According to r2SCAN meta-GGA, YTiTaIr₂ in I4̄m2, No. 119 has a C_abs/V of a small sphere in water (400–700 nm) of 14 μm²/μm³ and a C_abs/V of a small sphere in water (700–1350 nm) of 6.3 μm²/μm³.
At the r2SCAN+U level, WOF3 in P212121 shows a hole eff. mass (b direction) of 14 m0 and a m_h* (∥ a) of 15 m0.